Simulation summary

| Crystal | Symmetry | Method | Remark | Energy of mixing from HgGa2Se2 and HgAl2Se2 in the C2/m structure [meV/atom] |
|---|---|---|---|---|
| Hg2AlGa3Se4 | Cm | HSE06 | doubtful: it includes the strain energy of another functional's geometry | -4.659 |